At the WC level, SnWO₅ (Pmn2₁, No. 31) shows a computed smallest direct gap of 1.066 eV. At the B3PW91 level, SnSi₃CGe₃ (Cm, No. 8) shows a computed smallest direct gap of 1.047 eV. At the GGA-PBE level, In3ScAl2N6 (P31m) (-1.6% uniaxial strain along [11-20]) shows a computed smallest direct gap of 1.183 eV. According to GGA-PBE, MoSeS (P-6m2) has a computed smallest direct gap of 1.419 eV.